We ran DFT (r2SCAN) on ZrPd5 (Cmmm) and found that its wavelength (dip in reflectance) is 690 nm and its reflectance (dip in reflectance) is 53 %.
When CsTl2TaO4 (Imm2) is calculated with DFT (r2SCAN), the electrons per atom (filled shells, Ta 5d) is 2.6, the band centre from the valence band top (filled shells, Ta 5d) is -2.97 eV, the electrons per atom (filled shells, O 2p) is 4.9 and the band centre from the valence band top (filled shells, O 2p) is -1.95 eV.
We ran DFT (r2SCAN) on Mg3Ga4 (Immm) and found that its unscreened plasma energy of free electrons is 8.37 eV, its least unscreened plasma energy over polarisations is 7.04 eV, its lowest plasmon is 13.24 eV, its plasmonic quality −ε1/ε2 at 633 nm is 0.95, its sunlight absorbed by an opaque piece is 16 % and its daylight through a 10 nm film is 10 %.
We ran DFT (r2SCAN) on Rh2GaSn (P4/mmm) and found that its energy of formation is -0.49 eV/atom.
When copper germanium telluride (Cu2GeTe3) (Imm2) is calculated with r2SCAN+rVV10, the quadrupole coupling size (Ge) is 23.9 MHz and the highest NQR line (Ge) is 3.68 MHz.
When FrEuBi (P4/nmm) is calculated with r2SCAN+rVV10, the energy above hull is 0.0 meV/atom, the density is 6.71 g/cm³ and the formation energy with spin-orbit coupling is -0.825 eV/atom.
When SrRh4B4 (P4_2/n) is calculated with DFT (r2SCAN), the nearest neighbours (B–B) is 1.86 Å, the nearest neighbours (Rh–B) is 2.13 Å and the nearest neighbours (Sr–B) is 2.97 Å.
When Sr3La4O9 (Cc) is calculated with DFT (r2SCAN), the shear modulus is 45.5 GPa, the Young's modulus is 118 GPa, the Poisson ratio is 0.30, the density is 6.13 g/cm³, the hydrostatic bulk modulus is 98.5 GPa and the universal anisotropy index is 0.23.